DFT results

compound & symmetry & case & method & result \\
\hline
HgMg$_2$Se$_2$Te & Cm, #8 & - & WC & V/N 29 Å^3/atom \\
hafnium tritelluride & Cmcm, #63 & - & rev-vdW-DF2 & V/N 29 Å^3/atom \\
Cs2RbScF6 & Fm-3m & - & PBEsol & polycrystalline shear modulus in the Voigt-Reuss-Hill approximation 12.72 GPa; VRH-averaged elastic modulus E 33.94 GPa; elastic constant C$_{11}$ 73.36 GPa; elastic constant C$_{12}$ 14.54 GPa; elastic constant C$_{44}$ 6.68 GPa \\
Ge$_3$Cl$_2$Br$_4$ & P-3m1, #164 & (0001) plane strained biaxially by +3.6% & rev-vdW-DF2 & conduction-band effective mass 0.47 m₀ \\
MnAu2Sn & Fm-3m & +1.5% uniaxial strain along [111], other dimensions held & PBEsol & net magnetic moment μ 1.0 μB/atom \\
NbY$_3$O$_7$ & Pnma, #62 & - & r2SCAN+D3(BJ)-ATM & V/N 13 Å^3/atom \\
Sn3SeTe2 & C2/c & -2.4% biaxial strain in the (001) plane & PBEsol & ΔE vs. the undeformed cell 6.830 meV/atom; average in-plane normal stress (+ tensile, − compressive) -1.429 GPa \\
C$_{22}$H$_{14}$N$_2$O$_2$S & C2/c, #15 & (100) plane strained biaxially by +1.6% & r2SCAN+D3(BJ) & calculated minimum vertical band gap 1.823 eV \\
palladium disulfide & Pnnm, #58 & - & r2SCAN & DOS within ~0.2 eV of E$_F$ 0.501 states/eV per atom \\
Ba2PtCu & R3m & - & PET-OMat-S (machine-learned potential) & V/N 38 Å^3/atom \\
Pb$_2$InPd$_2$RuMg$_3$ & Amm2, #38 & - & PBEsol & DOS within ~0.2 eV of E$_F$ 0.453 states/eV per atom; polycrystalline shear modulus in the Voigt-Reuss-Hill approximation 28.34 GPa; VRH-averaged elastic modulus E 76.83 GPa; ν$_H$ 0.355; speed of sound (longitudinal, polycrystalline) 3.776 km s⁻¹; S-wave velocity of the polycrystalline material 1.788 km s⁻¹ \\
CoMnGe & P6$_3$/mmc, #194 & ε_[11-20] = -0.75%, uniaxial & PBEsol & V/N 12 Å^3/atom \\